With DFT-HSE06, we obtain for Li5CuN2 (Pmmm, No. 47) a calculated minimum vertical gap between the valence and conduction bands of 1.28 eV, a density of 2.47 g/cm³ and a formation energy ΔE_cp relative to the most competing phases of 33 meV atom⁻¹.
With PBE0, we obtain for potassium hexafluoroantimonate(V) (R-3, No. 148) a calculated minimum vertical gap between the valence and conduction bands of 8.85 eV, a density of 2.42 g/cm³ and a formation energy ΔE_cp relative to the most competing phases of -258 meV atom⁻¹. Experimentally, KSbF6 (cubic, Ia-3) has a density of 3.457 g/cm³.